{"compound": "La2Pd4GeSb3", "space_group": "P-4m2", "method": "mBEEF", "remark": "doubtful", "DOS near EF (about ±0.2 eV) [states/eV per atom]": 0.364}
{"compound": "Au1 La1 Pd1 Sn2", "space_group": "P4/nmm, #129", "system": "under uniaxial strain of +0.75% in the [110] direction", "method": "MVS", "DOS near EF (about ±0.2 eV) [states/eV per atom]": 0.374}
{"compound": "hexagonal close-packed Ti", "system": "strained +6.75% in shear between [0001] and [11-20]", "method": "r2SCAN", "remark": "doubtful: the average over energy may be far from the value at the Fermi level itself, and can even change the other way", "DOS near EF (about ±0.2 eV) [states/eV per atom]": 1.002}
{"compound": "Bi1 S2 Sc1", "space_group": "C2/c, #15", "method": "AM05", "DOS near EF (about ±0.2 eV) [states/eV per atom]": 0.134}
{"compound": "Hg2 Li1 Mg3", "space_group": "P4/mmm, #123", "method": "r2SCAN", "DOS near EF (about ±0.2 eV) [states/eV per atom]": 0.240}
{"compound": "WCo5", "space_group": "Cmmm", "method": "PBEsol+SOC", "DOS near EF (about ±0.2 eV) [states/eV per atom]": 1.227, "maximum site-projected spin moment [μ_B]": 1.233, "maximum absolute site-resolved orbital moment m_orb [μ_B]": 0.057}
{"compound": "Hf2 Si1", "space_group": "I4/mcm, #140", "method": "OFR2", "DOS near EF (about ±0.2 eV) [states/eV per atom]": 0.398}
{"compound": "Cr4 Fe2 Ni3 Pt1", "space_group": "P4mm, #99", "method": "r2SCAN", "remark": "doubtful: it relaxed to a cell whose proportions differ from the given one's by over 8%", "DOS near EF (about ±0.2 eV) [states/eV per atom]": 0.896, "spin polarisation in the vicinity of the Fermi level [%]": 40.11, "maximum site-projected spin moment [μ_B]": 2.633}
{"compound": "body-centered cubic Nb", "system": "+1.6% (110) biaxial strain, out-of-plane dimension fixed", "method": "optB88-vdW", "DOS near EF (about ±0.2 eV) [states/eV per atom]": 1.676, "mean Fermi speed [10⁵ m/s]": 5.199, "ΔE vs. the undeformed cell [meV/atom]": 9.953, "mean biaxial stress (tension positive) [GPa]": 5.365}
{"compound": "Fe1 Nb2 V3", "space_group": "R-3m, #166", "system": "+1.6% (0001) biaxial strain, out-of-plane dimension fixed", "method": "LDA", "remark": "doubtful: the average over energy may be far from the value at the Fermi level itself, and can even change the other way", "DOS near EF (about ±0.2 eV) [states/eV per atom]": 0.971}
{"compound": "D019 Ti3Sn", "system": "+1% biaxial strain parallel to (0001)", "method": "r2SCAN", "remark": "doubtful: the average over energy may be far from the value at the Fermi level itself, and can even change the other way", "DOS near EF (about ±0.2 eV) [states/eV per atom]": 1.041}
{"compound": "Au1 S2 V1", "space_group": "R-3m, #166", "system": "at 20 gigapascals", "method": "PBEsol", "DOS near EF (about ±0.2 eV) [states/eV per atom]": 0.352, "mean Fermi speed [10⁵ m/s]": 4.144}
{"compound": "Y3PtLi2", "space_group": "P-3m1", "method": "TASK", "DOS near EF (about ±0.2 eV) [states/eV per atom]": 0.513}
{"compound": "C1 Cd1 Hf1 Nb1", "space_group": "P2/m, #10", "method": "r2SCAN+SOC", "DOS near EF (about ±0.2 eV) [states/eV per atom]": 0.505}
{"compound": "Ag3 Cu1 Se2", "space_group": "R32, #155", "system": "-0.5% biaxial strain parallel to (11-20)", "method": "PBEsol", "DOS near EF (about ±0.2 eV) [states/eV per atom]": 0.052, "ΔE vs. the undeformed cell [meV/atom]": 0.319, "mean biaxial stress (tension positive) [GPa]": -0.484}
{"compound": "Pd5Cu2Sb", "space_group": "I4/mmm", "method": "r2SCAN", "DOS near EF (about ±0.2 eV) [states/eV per atom]": 0.440}
{"compound": "Ag1 Al2 Cu4", "space_group": "R3m, #160", "method": "PBEsol", "DOS near EF (about ±0.2 eV) [states/eV per atom]": 0.273}
{"compound": "As1 Fe1 Ti1", "space_group": "P-62m, #189", "method": "PBEsol", "DOS near EF (about ±0.2 eV) [states/eV per atom]": 0.916, "spin polarisation in the vicinity of the Fermi level [%]": -27.63, "maximum site-projected spin moment [μ_B]": 2.021, "magnetocrystalline anisotropy energy E_MCA (positive favors an easy axis) [meV/atom]": 0.023, "magnetocrystalline anisotropy energy density (positive for an easy axis) [MJ/m³]": 0.267, "orbital part of the moment on the most strongly magnetic element [μ_B]": 0.062}
{"compound": "ZrAgZn2", "space_group": "Fm-3m", "method": "rSCAN", "DOS near EF (about ±0.2 eV) [states/eV per atom]": 0.431, "mean Fermi speed [10⁵ m/s]": 5.352}
{"compound": "As2 W1", "space_group": "C2/m, #12", "system": "+2.4% biaxial strain parallel to (100)", "method": "HSE06", "DOS near EF (about ±0.2 eV) [states/eV per atom]": 0.231}
{"compound": "Pd3Si4", "space_group": "R-3m", "system": "+1.2% biaxial strain in the (0001) plane", "method": "PBEsol", "DOS near EF (about ±0.2 eV) [states/eV per atom]": 0.321, "ΔE vs. the undeformed cell [meV/atom]": 3.308, "mean biaxial stress (tension positive) [GPa]": 2.868}
{"compound": "Ta4VW", "space_group": "C2/m", "method": "r2SCAN", "DOS near EF (about ±0.2 eV) [states/eV per atom]": 1.185}
{"compound": "Ba2 Mo1 O6 W1", "space_group": "Fm-3m, #225", "method": "r2SCAN+SOC", "DOS near EF (about ±0.2 eV) [states/eV per atom]": 0.164, "maximum site-projected spin moment [μ_B]": 1.931, "maximum absolute site-resolved orbital moment m_orb [μ_B]": 0.070}
{"compound": "Pb1 Se3 Sn1 Zn1", "space_group": "I4mm, #107", "system": "at 1 gigapascals", "method": "PBEsol", "remark": "doubtful: the average over energy may be far from the value at the Fermi level itself, and can even change the other way", "DOS near EF (about ±0.2 eV) [states/eV per atom]": 0.142}